Simulation summary

compound; symmetry; system; theory; remark; result
otherwise H-passivated C(111) diamond surface; -; "reaction C2H2(g) → C2H2* (addition to dangling bonds; one C atom bonds to each site) at two neighbouring top atoms (bare C and bare C), slab model with a 0.88 nm² lateral cell"; r2SCAN+rVV10; "not checked against measurements; a structure isn't fully relaxed; its electronic state is in doubt"; "adsorption energy before reaction (negative if bound) -0.19 eV; reaction energy (from the separated reactants to the product) -4.30 eV"
non-crystalline TiO2; -; one Ar atom, at the minimum-energy site of one simulation cell, centre 2.34 Å from the closest atom of the guest-free glass, closest contact Ar···O = 2.63 Å; r2SCAN on r2SCAN+rVV10 geometries; "not checked against measurements; a learned potential made the glass"; solution energy (from the free gas, negative if bound) 1.36 eV
the aqueous cleavage of the Si-O bond of SiF3-OSiH3 (a cluster model of SiO2) by HF with HCl; -; 3 further explicit waters, etchant at 1 mol/L, its parts already together, associative path; ωB97M-V/SMD//B3LYP-D4; "this method missed its lab check; the change with temperature is unreliable"; "Gibbs energy barrier at 80 °C (largest rise from the reactants or any minimum reached first) 50.6 kJ/mol; log10 of the Eyring rate per bond in s⁻¹ (80 °C, 1 mol/L of preassociated etchant) 5.4"
Si(100)-(2×1):F with one F per dimer atom; -; etch step (*Si)2(*SiF)SiF + CF2(g) → (*Si)2SiF-CF2-*SiF (CF2 inserting into the Si-Si dimer bond), simulation box with 1.18 nm² in-plane area; rev-vdW-DF2//r2SCAN+rVV10; not checked against measurements; "adsorption energy before reaction (negative if bound) -0.28 eV; reaction energy (from the separated reactants to the product) -2.50 eV"
monoclinic zirconia; P2_1/c; V_O center, net charge 0, at the O lattice position having 4 Zr atoms 2.15 to 2.27 Å away; r2SCAN meta-GGA; such values missed their lab check; "initial-state O 1s binding-energy shift from the perfect crystal (one atom 2.5 Å from the defect's centre, the lower in value of 2 sorts there) 0.08 eV; initial-state O 1s binding-energy shift from the perfect crystal (one atom 2.5 Å from the defect's centre, the higher in value of 2 sorts there) 0.18 eV; initial-state O 1s binding-energy shift from the perfect crystal (mean over 2 atoms 2.6 Å from the defect's centre) 0.10 eV; initial-state O 1s binding-energy shift from the perfect crystal (one atom 2.7 Å from the defect's centre) 0.05 eV; initial-state O 1s binding-energy shift from the perfect crystal (one atom 2.9 Å from the defect's centre) -0.01 eV; initial-state O 1s binding-energy shift from the perfect crystal (mean over 2 atoms 3.0 Å from the defect's centre) 0.03 eV"
OH-terminated amorphous Al2O3 (7.2 OH nm⁻²); -; reaction aniline → NHPh* + H* (by N-H scission), 1.11 nm² of surface per supercell; r2SCAN+rVV10; "one patch of a glass that a learned potential made; other bonds change too; the slab has a lower form"; "Bader charge of the reacting Al atom at the transition state 2.59 e; Bader charge of the reacting O atom at the transition state -1.59 e; Bader charge of the reacting N atom at the transition state -1.40 e; Bader charge of the reacting H atom at the transition state 0.57 e"
NH3-induced Ge-H cleavage in GeH(GeH3)2-H (Ge cluster model, aqueous); -; adduct-free direct pathway, 1 M etchant, 3 added explicit waters; ωB97M-V/C-PCM//B3LYP-D4; "this method missed its lab check; no saddle was found, so a constrained structure stands in for it"; Gibbs energy of the first transition state relative to the separated reactants (Ge-N forms and Ge-H breaks, 25 °C) 180.9 kJ/mol
bare Rh(111); -; B atom (bonded to 3 H, and to 3 Rh of the surface) of intact adsorbed BH3, coverage 1.01 per nm²; r2SCAN on r2SCAN+rVV10 geometries; -; "Bader charge of B (ground state) 1.18 e; Bader charge of B (with the core hole, counting its charge) -0.33 e; adsorbate's gain of Bader electrons with the core hole (which overstates the charge transfer) 1.15"
amorphous In-Ga-Zn oxide (In:Ga:Zn = 2:1:1); -; O atom (bonded to 3 In at 2.02 to 2.14 Å), defect-free, quenched sample 2; LAK on r2SCAN geometries; "such values missed their lab check; a learned potential made the glass; the sign means little, as η is near 1"; quadrupole coupling C_Q of ¹⁷O 4.95 MHz
the reaction Ni(EtCp)* → Ni(cyclo[C(CHCH3)CHCHCHCH])* + H* on Si-terminated NiSi2(111); -; -; r2SCAN+rVV10//rev-vdW-DF2; the same calculation in rev-vdW-DF2 missed its lab check; activation barrier from the adsorbed reactant 0.99 eV
Ru2Si; Pnma; Si_i center; r2SCAN + defect scattering theory; "not checked against measurements; a host atom left its site as it relaxed; may depend on the cell's size"; "residual resistivity in the dilute limit (averaged over directions) 80.4 μΩ cm per at.%; residual resistivity in the dilute limit (along a) 104 μΩ cm per at.%; residual resistivity in the dilute limit (along b) 47.4 μΩ cm per at.%; residual resistivity in the dilute limit (along c) 89.5 μΩ cm per at.%"
[Mg(OH)(H2O)5]⁺(aq) = [Mg(OH)2(H2O)4](aq) + H⁺(aq); -; -; PBE0-D3(BJ)/SMD//B3LYP-D4 with 12 explicit outer waters; "the same calculation in ωB97M-V/SMD missed its lab check; the method's mean absolute error on like measurements is 2.2 log units"; pKa at 25 °C 11.4
the aqueous cleavage of the Si-Si bond of Si(BH3⁻)(SiH3)(OH)-SiH3 (a cluster model of silicon with boron) by water; -; 3 further explicit waters, in pure water, direct path with no adduct; ωB97M-V/C-PCM//B3LYP-D4; this method missed its lab check; "Gibbs energy of the reactant complex relative to the separated reactants (25 °C) 13.0 kJ/mol; Gibbs energy of the first transition state relative to the separated reactants (Si-O forms and Si-Si breaks, 25 °C) 111.8 kJ/mol; Gibbs energy of the intermediate relative to the separated reactants (with the bond broken and a new group on the center, 25 °C) 92.1 kJ/mol; Gibbs energy of the product complex relative to the separated reactants (25 °C) -79.0 kJ/mol"
an antiparallel bilayer of SnS2 on HfS2 in AbC AcB stacking; -; sites lettered from the bottom, anions in capitals, strained to a common lattice; optB86b-vdW; not checked against measurements; "valence band maximum relative to the vacuum above -6.537 eV; conduction band minimum relative to the vacuum above -5.364 eV"
the asymmetric 53° grain boundary (12 -10 -2 3)/(-4 -6 10 13) in hcp Ru; -; -; DFT (PBEsol); not checked against measurements; grain boundary energy 2.18 J/m²
zincite (zinc oxide); -; Pd_Zn center, N↑ − N↓ equivalent to 2 μB at q = 0 and 1 μB at q = -1; r2SCAN meta-GGA; "one charge would lose its carrier to a band; such values missed their lab check"; "relaxation energy (charge 0, from the geometry of charge -1) 0.94 eV; Huang Rhys factor (charge 0, from the geometry of charge -1) 39; effective phonon energy (charge 0, along the 0/-1 configuration coordinate) 21 meV; effective phonon energy (charge -1, along the 0/-1 configuration coordinate) 16 meV; emission width at 0 K (hole capture at charge -1) 0.36 eV"